Q: What does r2SCAN give for IrYLa₂Sr (space group P4/mmm, #123)?
A: The unscreened plasma energy of the conduction electrons is 2.90 eV, the smallest principal Drude plasma energy ħω_p is 2.70 eV, the lowest-energy plasmon is 10.15 eV, the solar energy absorption of an opaque layer is 45 %, the luminous transmittance of a 10 nm thick film is 28 % and the width of the hyperbolic region is 0.00 eV.

Q: What does r2SCAN give for CrMo₃B₄ (space group Amm2, #38)?
A: The unscreened plasma energy of the conduction electrons is 4.36 eV, the smallest principal Drude plasma energy ħω_p is 4.14 eV, the −ε′/ε″ (633 nm) is 0.14, the solar energy absorption of an opaque layer is 38 %, the luminous transmittance of a 10 nm thick film is 21 % and the width of the hyperbolic region is 0.00 eV.

Task: estimate the r2SCAN result for NdCuAl (space group P-62m).
Answer: unscreened plasma energy of the conduction electrons 2.74 eV, smallest principal Drude plasma energy ħω_p 2.38 eV, lowest-energy plasmon 13.60 eV, solar energy absorption of an opaque layer 43 %, luminous transmittance of a 10 nm thick film 22 % and width of the hyperbolic region 0.00 eV

Q: What does r2SCAN+rVV10 give for Y6SnAs2Se3 (space group C2/m)?
A: The unscreened plasma energy of the conduction electrons is 3.96 eV, the smallest principal Drude plasma energy ħω_p is 3.79 eV, the lowest-energy plasmon is 16.18 eV, the solar energy absorption of an opaque layer is 62 %, the luminous transmittance of a 10 nm thick film is 52 % and the width of the hyperbolic region is 0.00 eV.

Q: What does r2SCAN give for ScCa₆S₈ (space group Fm3̄m, #225)?
A: The unscreened plasma energy of the conduction electrons is 1.44 eV, the lowest-energy plasmon is 0.89 eV, the transparency window width above the plasmon energy is 0.00 eV, the solar energy absorption of an opaque layer is 84 %, the luminous transmittance of a 10 nm thick film is 96 % and the interband ε2 averaged over 800–2500 nm is 2.8.

Task: estimate the r2SCAN result for Ga₈Pt₃Ca₃ (space group C2/m, #12).
Answer: unscreened plasma energy of the conduction electrons 3.71 eV, smallest principal Drude plasma energy ħω_p 2.58 eV, lowest-energy plasmon 14.17 eV, −ε′/ε″ (633 nm) 0.14, solar energy absorption of an opaque layer 37 % and luminous transmittance of a 10 nm thick film 21 %

Task: estimate the r2SCAN result for Al₂Cu₂Zr (space group P4/nmm, #129).
Answer: unscreened plasma energy of the conduction electrons 4.84 eV, smallest principal Drude plasma energy ħω_p 4.44 eV, lowest-energy plasmon 15.52 eV, solar energy absorption of an opaque layer 45 %, luminous transmittance of a 10 nm thick film 30 % and width of the hyperbolic region 0.00 eV

Q: What does r2SCAN give for Y3NiPt2 (space group P21/m)?
A: The unscreened plasma energy of the conduction electrons is 3.22 eV, the smallest principal Drude plasma energy ħω_p is 2.65 eV, the lowest-energy plasmon is 12.01 eV, the −ε′/ε″ (633 nm) is 0.15, the solar energy absorption of an opaque layer is 42 % and the luminous transmittance of a 10 nm thick film is 28 %.

Task: estimate the r2SCAN result for SnAuMgSc (space group Pmmm, #47).
Answer: unscreened plasma energy of the conduction electrons 5.33 eV, smallest principal Drude plasma energy ħω_p 4.86 eV, lowest-energy plasmon 13.12 eV, solar energy absorption of an opaque layer 41 %, luminous transmittance of a 10 nm thick film 22 % and width of the hyperbolic region 0.00 eV

Q: What does r2SCAN give for Sr2MgCu4Zn3 (space group P-4m2)?
A: The unscreened plasma energy of the conduction electrons is 5.37 eV, the smallest principal Drude plasma energy ħω_p is 4.83 eV, the lowest-energy plasmon is 10.87 eV, the −ε′/ε″ (633 nm) is 1.9, the solar energy absorption of an opaque layer is 22 % and the luminous transmittance of a 10 nm thick film is 38 %.

Q: What does r2SCAN give for Sn₃AuSr₂ (space group Fmmm, #69)?
A: The unscreened plasma energy of the conduction electrons is 2.10 eV, the smallest principal Drude plasma energy ħω_p is 1.41 eV, the lowest-energy plasmon is 11.35 eV, the solar energy absorption of an opaque layer is 53 %, the luminous transmittance of a 10 nm thick film is 25 % and the width of the hyperbolic region is 0.00 eV.

Task: estimate the r2SCAN result for In₃ZnSr₂ (space group Cm, #8).
Answer: unscreened plasma energy of the conduction electrons 3.29 eV, smallest principal Drude plasma energy ħω_p 2.89 eV, lowest-energy plasmon 10.89 eV, solar energy absorption of an opaque layer 43 %, luminous transmittance of a 10 nm thick film 17 % and width of the hyperbolic region 0.00 eV